DFT results

With r2SCAN+U+rVV10, we obtain for B2 Fe2 K2 O7 (P321) a total magnetic moment per atom of 0.00 μB/atom. With r2SCAN+rVV10, we obtain for thallium(III) selenide (Tl2Se3) (R-3m) a total magnetic moment per atom of 0.00 μB/atom. With r2SCAN+rVV10, we obtain for Mg2WSe4 (P21/m) a total magnetic moment per atom of 0.00 μB/atom. Calculations on Co1 Ru1 S4 (P2_1/c) with r2SCAN yield a total magnetic moment per atom of 0.17 μB/atom. Calculations on trititanium pentoxide (Ti3O5) (C2/c) with HSE06 yield a total magnetic moment per atom of 0.00 μB/atom. Calculations on HgPdSe2 (P42/mmc) with r2SCAN+rVV10 yield a total magnetic moment per atom of 0.00 μB/atom. With HSE06, we obtain for chrysoberyl (beryllium aluminate) a total magnetic moment per atom of 0.00 μB/atom. With r2SCAN+U, we obtain for Cu3 K1 Mg2 O12 Ru2 (Pn-3) a total magnetic moment per atom of 0.00 μB/atom. With r2SCAN+U, we obtain for Cu3 Fe1 O9 Rh4 (P1) (remark: the magnetic order is undecided) a total magnetic moment per atom of 0.29 μB/atom. Calculations on Hf1 O7 Ta2 (C2/c) with r2SCAN+rVV10 yield a total magnetic moment per atom of 0.00 μB/atom. With r2SCAN, we obtain for Al3 Cs3 F18 Na2 Ti1 (R3m) a total magnetic moment per atom of 0.00 μB/atom. Calculations on C1 Mn2 V2 (P4/nmm) with r2SCAN yield a total magnetic moment per atom of 0.00 μB/atom. Calculations on C1 Pt4 Ta3 (P2_1/m) with r2SCAN yield a total magnetic moment per atom of 0.00 μB/atom. Calculations on LaYMo2N6 (Pbcn) with r2SCAN yield a total magnetic moment per atom of 0.00 μB/atom. With r2SCAN+U, we obtain for Mn5 O12 Si1 (P-1) (remark: the magnetic order is undecided) a total magnetic moment per atom of 0.00 μB/atom. Calculations on Cu1 Si2 W1 (P2_1) with r2SCAN yield a total magnetic moment per atom of 0.00 μB/atom. Calculations on Ir5 Si1 Ta2 (P4/mmm) with r2SCAN yield a total magnetic moment per atom of 0.00 μB/atom. With r2SCAN, we obtain for LuScCr4Si4 (P4/mmm) a total magnetic moment per atom of 0.00 μB/atom. With r2SCAN, we obtain for Pd6 Sb1 V1 (Fm-3m) a total magnetic moment per atom of 0.00 μB/atom. With r2SCAN, we obtain for TaNb4Ni4P4 (I4/m) a total magnetic moment per atom of 0.00 μB/atom. With r2SCAN, we obtain for C1 In2 (I-4m2) a total magnetic moment per atom of 0.00 μB/atom. Calculations on B1 In1 (P2_1) with r2SCAN yield a total magnetic moment per atom of 0.00 μB/atom. Calculations on Hg5 Pd3 Te1 (Pnma) with r2SCAN+rVV10 yield a total magnetic moment per atom of 0.00 μB/atom. Calculations on CsFe3V2O10 (R3) with r2SCAN+U yield a total magnetic moment per atom of 0.00 μB/atom. With r2SCAN, we obtain for Si1 Ti2 Zr1 (I4_1/amd) a total magnetic moment per atom of 0.00 μB/atom. With r2SCAN, we obtain for As1 Sb1 Zr1 (Pnnm) a total magnetic moment per atom of 0.00 μB/atom. Calculations on CrFe3Al8 (P42/mnm) with r2SCAN (remark: the magnetic order is undecided) yield a total magnetic moment per atom of 0.08 μB/atom. With HSE06, we obtain for stannite copper zinc silicon sulfide a total magnetic moment per atom of 0.00 μB/atom. Calculations on Ge1 Y5 (Pnma) with r2SCAN yield a total magnetic moment per atom of 0.44 μB/atom. With r2SCAN+U+rVV10, we obtain for FeRhO2(SO4) (P21/c) a total magnetic moment per atom of 0.00 μB/atom. Calculations on Mo5 N4 (Cmmm) with r2SCAN yield a total magnetic moment per atom of 0.00 μB/atom. Calculations on Au2 I1 Sb1 (C2/m) with r2SCAN yield a total magnetic moment per atom of 0.00 μB/atom.